Simulation summary

With optB88-vdW//rev-vdW-DF2, we obtain for H atom adsorbed on Mo(110) at a Cl precoverage of 5.3 nm⁻² (1.12 nm² surface supercell) (remark: the same calculation in rev-vdW-DF2 missed its lab check on clean surfaces) a formation energy E_f with respect to gaseous H2 of -0.53 eV and an E_ads − E_ads(clean surface), positive if weaker of 0.14 eV.

Calculations on a single Ir adatom at a B step (with a triangular microfacet), with Al in every second site of its edge, of Ir(111) with r2SCAN+rVV10 (remark: the adatom is metastable, as it's lower once it enters or rearranges the surface; the added element's arrangement is assumed) yield a closest Ir contact distance at the base of the step of 2.45 angstrom, a Bader atomic charge at the step foot of -0.54 e and a magnitude of the Hirshfeld spin moment at the step's foot of 0.08 μB.